{"formula": "bare Cu(111)", "case": "RuO4 adsorbed on a full inhibitor layer of thiophene (bound by thiophene → C4H3S* + ½ H2; 4.7 per nm²), less one molecule per cell,, 1.48 nm² cell", "xc": "r2SCAN+rVV10", "remark": "not checked against measurements", "molecular adsorption energy (negative if bound) [eV]": -3.70}
{"formula": "bare Co(0001) slab", "case": "reaction HfCpCl3 → Hf(C5H5)Cl2* + Cl* (HfCpCl3 = trichloro(cyclopentadienyl)hafnium), 0.84 nm² cell, gas at 10 Pa", "xc": "transition-state theory on r2SCAN+rVV10", "remark": "this method missed its lab check on sticking probabilities; the product can fall back, so it assumes a further step that takes 1 s", "log₁₀ of the net reaction rate per surface site (s⁻¹) at 150 °C, side reactions ignored": 2.1, "log₁₀ of the net reaction rate per surface site (s⁻¹) at 250 °C, side reactions ignored": 1.8, "log₁₀ of the net reaction rate per surface site (s⁻¹) at 350 °C, side reactions ignored": 1.5, "log₁₀ of the net reaction rate per surface site (s⁻¹) at 450 °C, side reactions ignored": 1.2}
{"formula": "adsorbate-free (010) face of NiSi (Miller indices referred to the Pnma cell with b shortest)", "case": "reaction [C4H9S]* + Hf(NMe2)4 → NMe2* + [C4H9S]Hf(NMe2)3 (Hf(NMe2)4 = tetrakis(dimethylamido)hafnium) at a full inhibitor layer of butanethiol (bound by BuSH → C4H9S* + H*; 4.4 per nm²), less one molecule per cell,, 1.13 nm² cell, gas at 10 Pa", "xc": "transition-state theory on r2SCAN+rVV10", "remark": "not checked against measurements; from a constrained structure, not a true saddle; the reference layer relaxed to a lower form; the slab has a lower form; with estimated vibrations", "base-10 logarithm of the reactive sticking coefficient, 250 °C": -23.3}
{"formula": "amorphous Si3N4 with 4.3 F and 4.3 NH per nm²", "case": "reaction N-H* + Ru(PhEt)(Et-chd) → N-Ru(Et-chd)(PhEt·H)* (Ru(PhEt)(Et-chd) = (1-ethyl-1,4-cyclohexadiene)(ethylbenzene)ruthenium), 1.16 nm² cell", "xc": "HSE06-D3(BJ)//r2SCAN+rVV10", "remark": "r2SCAN+rVV10 missed its lab check on barriers; a higher saddle may lie on the way; a lower path may exist; crowded by its periodic images; its edge-sharing tetrahedra may be unusually reactive; one patch of a glass that a learned potential made; the slab has a lower form", "activation barrier from the adsorbed state [eV]": 2.53}
{"formula": "bare W(110) slab", "case": "reaction [C6H6N]* + ZrCl4 → Cl* + [C6H6N]ZrCl3* at a full inhibitor layer of aniline (bound by aniline → C6H6N* + ½ H2; 2.7 per nm²), 1.48 nm² cell", "xc": "rev-vdW-DF2//r2SCAN+rVV10", "remark": "not checked against measurements; from a constrained structure, not a true saddle", "E_TS relative to the separated reactants [eV]": -0.64}
{"formula": "bare Mo(110)", "case": "MoOF4 adsorbed on a full inhibitor layer of acetic acid (bound by AcOH → C2H3O* + O* + ½ H2; 3.9 per nm²), 1.54 nm² cell", "xc": "transition-state theory on rev-vdW-DF2//r2SCAN+rVV10", "remark": "not checked against measurements; with estimated vibrations", "Arrhenius activation energy of molecular desorption at 400 °C [eV]": 1.25, "log10 of the rate coefficient for molecular desorption in s⁻¹ at 250 °C": 5.1, "log10 of the rate coefficient for molecular desorption in s⁻¹ at 400 °C": 7.9, "log10 of the rate coefficient for molecular desorption in s⁻¹ at 550 °C": 9.5}
{"formula": "model Ru native oxide: disordered RuO2 overlayer on Ru(0001), 3.8 OH per nm²", "case": "reaction O-H* + Ru(EtCp)2 → O-Ru(EtCp)* + EtCpH (Ru(EtCp)2 = bis(ethylcyclopentadienyl)ruthenium), 1.57 nm² cell, gas at 10 Pa", "xc": "transition-state theory on optB88-vdW//r2SCAN+rVV10", "remark": "r2SCAN+rVV10 missed its lab check on sticking probabilities; a lower path may exist; an upper limit; its electronic state is in doubt; one patch of a glass that a learned potential made; with estimated vibrations", "log10(k/s⁻¹) from the adsorbed state at 250 °C": -0.6}
{"formula": "hydroxylated m-HfO2(-111) (2.3 terminal OH/nm², 2.3 bridging OH/nm²)", "case": "reaction MoF6 → MoF5* + F*, 1.31 nm² cell, gas at 10 Pa", "xc": "transition-state theory on optB88-vdW//r2SCAN+rVV10", "remark": "r2SCAN+rVV10 missed its lab check on sticking probabilities; a higher saddle may lie on the way; an unconfirmed saddle; from a constrained structure, not a true saddle; includes a rearrangement of the surface; other bonds change too; the adsorbed and transition states count from slightly different forms of the surface; the adsorbed molecule has a nearly broken bond; the product can fall back, so it assumes a further step that takes 1 s", "log₁₀ of the net reaction rate per surface site (s⁻¹) at 150 °C, side reactions ignored": 0.2, "log₁₀ of the net reaction rate per surface site (s⁻¹) at 250 °C, side reactions ignored": 0.6, "log₁₀ of the net reaction rate per surface site (s⁻¹) at 350 °C, side reactions ignored": 0.9, "log₁₀ of the net reaction rate per surface site (s⁻¹) at 450 °C, side reactions ignored": 0.8}
{"formula": "bare Ru(0001) slab", "case": "bis(ethylcyclopentadienyl)ruthenium adsorbed on a full inhibitor layer of (diethylamino)trimethylsilane (bound by SiMe3(NEt2) → SiC7H18N* + ½ H2; 1.9 per nm²), 1.57 nm² cell, gas at 10 Pa", "xc": "transition-state theory on optB88-vdW//r2SCAN+rVV10", "remark": "not checked against measurements; with estimated vibrations", "log₁₀ of the equilibrium fractional surface coverage of the undissociated molecule at 250 °C, reactions excluded": -7.4}
{"formula": "clean (100) surface of TiN", "case": "MoO2Cl2 adsorbed on a full inhibitor layer of 2,2,6,6-tetramethyl-3,5-heptanedione (enol) (bound by Hthd → C11H19O2* + ½ H2; 1.7 per nm²), 1.78 nm² cell", "xc": "r2SCAN+rVV10", "remark": "not checked against measurements; it binds more strongly between the inhibitors; its electronic state is in doubt; the adsorbed precursor is ionized, so this holds only at about one per cell", "molecular adsorption energy (negative if bound) [eV]": -1.53}
{"formula": "bare Pt(111)", "case": "reaction MoO2Cl2 → MoO2Cl* + Cl* at a full inhibitor layer of pyridine (bound by pyridine → C5H4N* + ½ H2; 4.2 per nm²), 1.67 nm² cell, gas at 10 Pa", "xc": "transition-state theory on rev-vdW-DF2//r2SCAN+rVV10", "remark": "not checked against measurements; from a constrained structure, not a true saddle; the inhibitors move aside, over an unknown barrier; the top may be a constrained point on the way into the layer; with estimated vibrations", "common logarithm of the rate coefficient for the reverse process (per second) at 400 °C": 9.4}
{"formula": "CoSi2(111) terminating in a Si-Co-Si sandwich layer, without adsorbates", "case": "reaction MoCl5 → MoCl4* + Cl* at a full inhibitor layer of butanethiol (bound by BuSH → C4H9S* + H*; 3.6 per nm²), 1.10 nm² cell, gas at 10 Pa", "xc": "transition-state theory on r2SCAN+rVV10", "remark": "not checked against measurements; a product has no bond to the surface, and might desorb; each molecule is taken to wait as the bound ion; from a constrained structure, not a true saddle; the adsorbed precursor is ionized, so this holds only at about one per cell; the product can fall back, so it assumes a further step that takes 1 s; with estimated vibrations", "log₁₀ of the net reaction rate per surface site (s⁻¹) at 250 °C, side reactions ignored": -2.3, "log₁₀ of the net reaction rate per surface site (s⁻¹) at 400 °C, side reactions ignored": -2.7, "log₁₀ of the net reaction rate per surface site (s⁻¹) at 550 °C, side reactions ignored": -4.6}
{"formula": "Si0.5Ge0.5(100)-(2×1):H (1 H per dimer atom)", "case": "GeCl4 adsorbed, 1.22 nm² cell", "xc": "transition-state theory on r2SCAN+rVV10", "remark": "not checked against measurements; one random arrangement of the alloy", "log10 of the rate coefficient for molecular desorption in s⁻¹ at 150 °C": 12.9}
{"formula": "OH-terminated wz-CoO(0001), 5.7 bridge-bonded OH per nm², a model for cobalt's native oxide", "case": "reaction C4H9O3P* + H* + H2O → BuPO3H2 + OH* at a full inhibitor layer of butylphosphonic acid (bound by BuPO3H2 → PC4H10O3* + H*; 2.8 per nm²), 1.40 nm² cell", "xc": "HSE06-D3(BJ)//r2SCAN+rVV10", "remark": "r2SCAN+rVV10 missed its lab check on layers' densities and losses; a higher saddle may lie on the way; an unconfirmed saddle", "E_TS relative to the separated reactants [eV]": 0.86}
{"formula": "α-cristobalite SiO2(101) slab terminated with OCH3 at 4.9 groups/nm²", "case": "HfCl4 adsorbed, 1.63 nm² cell, gas at 10 Pa", "xc": "transition-state theory on optB88-vdW//r2SCAN+rVV10", "remark": "not checked against measurements", "log₁₀ of the equilibrium fractional surface coverage of the undissociated molecule at 250 °C, reactions excluded": -4.0}
{"formula": "amorphous Al2O3 with 7.2 F per nm²", "case": "reaction Ru(dmbd)(CO)3 → Ru(dmbd)(CO)2* + CO (Ru(dmbd)(CO)3 = tricarbonyl(2,3-dimethylbutadiene)ruthenium), 1.11 nm² cell, gas at 10 Pa", "xc": "transition-state theory on optB88-vdW//r2SCAN+rVV10", "remark": "not checked against measurements; one patch of a glass that a learned potential made; the slab has a lower form", "k_B T² d ln k_des/dT for the gaseous product at 250 °C [eV]": 0.13, "decadic logarithm of the rate constant for release of the gaseous product from the surface in s⁻¹ at 250 °C": 12.6}
{"formula": "rutile SnO2(110) bearing 4.7 on-top (terminal) OH and 4.7 bridging OH per square nanometre", "case": "reaction O-H* + Ru(EtCp)2 → O-Ru(EtCp)* + EtCpH (Ru(EtCp)2 = bis(ethylcyclopentadienyl)ruthenium) at a full inhibitor layer of (dimethylamino)trimethylsilane (bound by SiMe3(NMe2) + H* → SiC3H9* + C2H7N; 2.3 per nm²), less one molecule per cell,, 1.29 nm² cell, gas at 10 Pa", "xc": "transition-state theory on HSE06-D3(BJ)//r2SCAN+rVV10", "remark": "not checked against measurements; from a constrained structure, not a true saddle; sensitive to the slab's thickness; with estimated vibrations", "common logarithm of the rate coefficient for the reverse process (per second) at 250 °C": 4.3, "log10 of the one-way (forward) rate per site in s⁻¹ at 250 °C, with no reverse reaction": -15.8}
{"formula": "dimerized Si(100)-(2×1) surface saturated with one H atom per dimer atom", "case": "reaction [C4H9O3P]H* + Ru(EtCp)2 → [C4H9O3P]Ru(EtCp)* + EtCpH (Ru(EtCp)2 = bis(ethylcyclopentadienyl)ruthenium) at a full inhibitor layer of butylphosphonic acid (bound by BuPO3H2 + H* → PC4H10O3* + H2; 5.1 per nm²), less one molecule per cell,, 1.18 nm² cell, gas at 10 Pa", "xc": "transition-state theory on r2SCAN+rVV10", "remark": "not checked against measurements; with estimated vibrations", "log10 of the product desorption prefactor in s⁻¹ (250 °C)": 20.5, "decadic logarithm of the rate constant for release of the gaseous product from the surface in s⁻¹ at 250 °C": 10.5}
{"formula": "Mo native oxide, modeled as a-MoO3 with 4.1 OH/nm²", "case": "tetrakis(dimethylamido)hafnium adsorbed on a full inhibitor layer of butylphosphonic acid (bound by BuPO3H2 + OH* → PC4H10O3* + H2O; 3.4 per nm²), less one molecule per cell,, 1.46 nm² cell, gas at 10 Pa", "xc": "transition-state theory on HSE06-D3(BJ)//r2SCAN+rVV10", "remark": "not checked against measurements; its electronic state is in doubt; may be too low, as electrons probably enter the slab's coarsely sampled conduction band; one patch of a glass that a learned potential made; the reference layer relaxed to a lower form; with estimated vibrations", "log₁₀ of the equilibrium fractional surface coverage of the undissociated molecule at 250 °C, reactions excluded": -2.1}
{"formula": "hexagonal La2O3(0001) surface with a hydroxyl density of 10.0 OH/nm²", "case": "reaction Ru(tmm)(CO)3 → RuC7H6O3* (in which the surface's O-H bond parts; Ru(tmm)(CO)3 = tricarbonyl(trimethylenemethane)ruthenium) at a full inhibitor layer of aniline (bound by aniline + OH* → C6H6N* + H2O; 3.3 per nm²), less one molecule per cell,, 1.20 nm² cell, gas at 10 Pa", "xc": "transition-state theory on rev-vdW-DF2//r2SCAN+rVV10", "remark": "not checked against measurements; other bonds change too; the slab has a lower form; the surface has many forms, and lower ones may exist; with estimated vibrations", "common logarithm of the rate coefficient for the reverse process (per second) at 250 °C": 5.9}
{"formula": "distorted cubic TaN(100), bare", "case": "reaction Hf(NMe2)4 → C8H23HfN4* + H* (by C-H scission, on the surface's metal atoms; Hf(NMe2)4 = tetrakis(dimethylamido)hafnium) at a full inhibitor layer of (dimethylamino)trimethylsilane (bound by SiMe3(NMe2) → SiC5H14N* + ½ H2; 1.9 per nm²), less one molecule per cell,, 1.54 nm² cell", "xc": "r2SCAN+rVV10", "remark": "the ideal slab's distortion is peculiar to this cell", "Bader partial charge on the reacting C atom in the transition-state structure [e]": 0.10, "Bader partial charge on the reacting H atom in the transition-state structure [e]": -0.20}
{"formula": "4H-SiC(0001) with each outermost Si atom capped by a single OH", "case": "reaction O-H* + HfCp(NMe2)3 → O-Hf(C5H5)(NMe2)2* + HNMe2 (HfCp(NMe2)3 = (cyclopentadienyl)tris(dimethylamido)hafnium), 0.98 nm² cell, gas at 10 Pa", "xc": "transition-state theory on HSE06-D3(BJ)//r2SCAN+rVV10", "remark": "r2SCAN+rVV10 missed its lab check on sticking probabilities; a higher saddle may lie on the way; on the hexagonally stacked one of this polytype's two terraces", "log₁₀ of the net reaction rate per surface site (s⁻¹) at 150 °C, side reactions ignored": 2.9, "log₁₀ of the net reaction rate per surface site (s⁻¹) at 250 °C, side reactions ignored": 1.6, "log₁₀ of the net reaction rate per surface site (s⁻¹) at 350 °C, side reactions ignored": 0.7, "log₁₀ of the net reaction rate per surface site (s⁻¹) at 450 °C, side reactions ignored": 0.1}